crystal; symmetry; case; method; remark; work function [eV]; observed
MnCu3Al6; P3m1; (11-20) surface, 6.1 Å film; GGA-PBEsol; -; 4.60; -
hexagonal close-packed barium; -; (0001)-oriented surface, 3.6-Å-thick slab; MS-PBEl; doubtful; 1.99; Ba (Im-3m): work function 2.5 eV (value at 0 K)
YCo4Sn6; I-42m; (001)-oriented surface, 4.6-Å-thick slab; HSE; -; 4.57; -
Ta5W4Al; P4/mmm; (110)-oriented surface, 6.9-Å-thick slab; GGA-PBEsol; -; 4.91; -
hexagonal FeGe; P6/mmm; (10-11) surface, 4.8 Å film; PBEsol+SOC; -; 4.79; -
Hf3Zr6N; Cmc2_1; (010)-oriented surface, 8.4-Å-thick slab; GGA-PBEsol; -; 3.60; -
TiNb; -; (110)-oriented slab, ~14 Å thick, outermost Nb replaced by Ta; HSE; -; 4.78; -
MoRu4Al3; I4/mmm; (100) surface, 6.4 Å film; r²SCAN; -; 4.86; -
Fe5Si; P-3m1; (10-10)-oriented surface, 6.8-Å-thick slab; r2SCAN+SOC; -; 4.25; -
Sc3CuAl2; -; (101)-oriented slab, ~12 Å thick ({310} of the parent cubic lattice); HSE; -; 3.55; -
NbRhAu; I4mm; (110)-oriented surface, 4.7-Å-thick slab; WC; -; 4.93; -
MgIr2Sn2; P-3m1; (0001) surface, 10.8 Å film; r2SCAN+SOC; -; 4.70; -
Ti5Ru6Sb; Immm; (001) surface, 19.6 Å film; r2SCAN+SOC; -; 4.67; -
Ag2Cu3; P4/mmm; (100)-oriented surface, 4.2-Å-thick slab; LDA; -; 4.65; -
Pd8Au2Te; C2/m; (100)-oriented surface, 13.7-Å-thick slab; r2SCAN+SOC; -; 5.08; -
Ag8In; I4/mmm; (100)-oriented surface, 13.0-Å-thick slab; HSEsol; doubtful; 4.14; -
Ir2Si; Pnma; (100) surface, 5.3 Å film; r2SCAN+SOC; -; 5.16; -
V3Ru3Ga2; R3m; (11-20) surface, 4.2 Å film; r²SCAN; -; 4.51; -
L12 TaCo3; Pm-3m; (311) surface, 4.3 Å film; optB88-vdW; -; 4.40; -
PdZn5; -; (010) film, about 12 Å thick, with In for the outermost Zn; GGA-PBEsol; -; 3.78; -
HfZr2Cu; P4/mmm; (110) surface, 11.1 Å film; mBEEF; -; 3.78; -
LaPdGaAl2; -; (100)-oriented slab, approximately 9 Å in thickness, {100}-oriented in the parent tetragonal frame, indium in place of the outermost aluminum; r²SCAN; -; 4.10; -
HfTa2Ge2; P4/mbm; (100)-oriented surface, 10.4-Å-thick slab; vdW-DF3-opt2; -; 4.63; -
Nb2V3Mo2; R-3m; (0001)-oriented surface, 12.5-Å-thick slab; r²SCAN; -; 3.82; -